Simulation summary

Formula, Symmetry, Method, Remark, Heat of formation [eV per atom]
MgLi2SiSSe3, Cm, r2SCAN, -, -1.18
orthorhombic BeB2C2, "Pnnm, #58", r2SCAN, -, -0.04
cubic Hf2MoPt, "Fm-3m, #225", r2SCAN, -, -0.67
tetragonal Au3AgZn2, "P4/mmm, #123", LDA, -, -0.20
hexagonal CaMg6Sc, "P-6m2, #187", r²SCAN+SOC, doubtful: it includes the strain energy of another functional's geometry, -0.03
CaO4Br2, Ccce, PBEsol+D3(BJ), doubtful: it relaxed to a cell whose proportions differ from the given one's by over 8%, -1.17
monoclinic Li2Sc2Se3Te, "C2, #5", LDA, -, -1.29
tetragonal SnSi3S8, "P-4, #81", PET-OMAD-S (machine-learned potential), -, -0.58
monoclinic Sn7Ge6Pb2Si, "Pm, #6", SevenNet-l3i5 (machine-learned potential), -, 0.09
monoclinic IrRhAl4, "C2/m, #12", HSE06, -, -0.94
Ti8Zn3Pt, C2/m, SOGGA, -, -0.30
K2In2SiGe3O12, P1, SevenNet-0 (machine-learned potential), -, -1.92